Simulation summary

[GW (G0W0@PBEsol)] NaYAsBr (No. 160), -2% isotropic strain within the (0001) plane: calculated E_gap = 2.66 eV
[DFT (PBEsol)] cubic perovskite RbMgF3 (Pm-3m): cell volume per atom = 13.4 Å3/atom
[DFT (PBEsol)] SrNi2As2 (No. 139), at 1.5 gigapascals: N(E) within ~0.2 eV of EF = 0.573 states/eV per atom
[DFT (r2SCAN)] ordered Sc0.5Al0.5N (No. 166) (remark: doubtful: it includes the strain energy of another functional's geometry): formation energy per atom = -1.72 eV per atom
[DFT (r2SCAN)] Sr2NbWO6 (No. 83), at 12 gigapascals: cell volume per atom = 12.2 Å3/atom
[DFT (PBEsol)] TiSnO4 (No. 65), at the lattice parameters of GeSnO4 (remark: doubtful): softest optical mode frequency at q = 0 (negative if unstable) = -64.46 cm^-1
[PBE+U] SrLaCrO4 (P212121): lattice parameter a = 5.802 Å, cell length b = 6.925 Å, unit-cell edge length c = 10.18 Å
[DFT (r2SCAN)] Pt2MnGa (No. 225): total magnetic moment per atom = 1.11 μ_B/atom
[PBE0] 3C-silicon carbide: calculated E_gap = 3.02 eV [lab value: band gap 2.2 eV (3C, 298 K)]
[r²SCANh] SrCd2As2 (No. 164), +2% uniaxial deformation along [1-100]: calculated direct band gap = 1.142 eV
[PET-MAD-S 1.6 (machine-learned potential)] Li2AgF3 (No. 164): cell volume per atom = 10.0 Å3/atom
[vdW-DF-cx] Cd3ZnTe2Se2 (No. 38), -2.4% uniaxial deformation along [001]: reciprocal of the direction-averaged inverse hole effective mass = 0.178 m0, elastic strain energy = 1.052 meV per atom, axial stress under uniaxial loading (tensile positive) = -0.470 GPa
[PBE+D3(BJ)] MoReS3Te (P3m1), at 1.5 GPa: N(E) within ~0.2 eV of EF = 0.475 states/eV per atom, spin polarization near the Fermi level = 9.03 %, maximum spin magnetic moment on a single atom = 0.347 μB
[DFT-LDA] Ge2Ga2Te5 (No. 164), +2.4% isotropic strain within the (0001) plane (remark: doubtful: the k-mesh, or the interpolation on it, may be too coarse): N(E) within ~0.2 eV of EF = 0.341 states/eV per atom
[DFT (PBEsol)] LaLuTi2O6 (I-42m), on the lattice of LaLuAl2O6: N(E) within ~0.2 eV of EF = 0.486 states/eV per atom
[DFT (PBE)] RuO2 (Pa-3), at 3 GPa: N(E) within ~0.4 eV of EF = 0.488 states/eV per atom